Simulation summary

Compound  Space group  measured  Functional  Bulk modulus B_0 [GPa]
Au4SrP2  R-3m  -  MACE-MPA-0 (machine-learned potential)  68
Hg2SSe  P3m1  -  PET-OMat-S (machine-learned potential)  45
tetragonal Pb₂TaSnO₆  P4/mmm  -  MACE-MPA-0 (machine-learned potential)  109
rock-salt CdTe  Fm-3m  bulk modulus 68.7 GPa (6-coordinate, high-pressure phase)  PBE  48
B2 AuMg  Pm-3m  -  r2SCAN  92
trigonal In₃GaSe₃S  P3m1  -  PET-OMAD-S+D3(BJ) (machine-learned potential)  37
Cu2InAlO4  P-3m1  -  r²SCAN+rVV10  161
monoclinic CoNi₃GeSi₃  Pm  -  PBEsol  185